Simulation summary

## Y4Mn3Re3Ni2Si8 (space group I-42m)
SevenNet-l3i5 (machine-learned potential) results
aggregate shear-wave velocity VS: 2.696 km s⁻¹
θD from the mean sound velocity: 355.1 K

## Ga6N5P (space group R3), neutral nitrogen monovacancy (V_N) (site 3 of 3), calculated in a cell of 24 atoms
r²SCAN+D3(BJ)-ATM results
theoretical largest spacing between adjacent energy levels near the Fermi level: 1.179 eV
theoretical energy separation between the highest filled and lowest empty states: 0.167 eV

## Sc6WSb2 (space group P-62m)
hybrid DFT (HSE06) results
remark: doubtful: it includes the strain energy of another functional's geometry
E_form: -0.6 eV/atom

## TaMoN (space group P4/nmm), (101) surface plane, film thickness 11.4 Å
r²SCAN+SOC results
remark: doubtful: it includes the strain energy of another functional's geometry
E_surf: 3.4 J m-2